With HSE06 ΔSCF on r2SCAN+rVV10 geometries, we obtain for a surface Y atom (bonded to 4 O and 2 F; 1.0 Å below the surface's top heavy atom; one of 3 alike) of fluorinated bixbyite Y2O3(111), with 3.1 bridging F per nm² (remark: its lab check passed, but had no case like this; its calibration, in a metal, may not carry over; less sure for a transition metal in a compound) an Y 3d5/2 binding energy (referenced to the vacuum level, calibrated to one measured line) of 161.81 eV.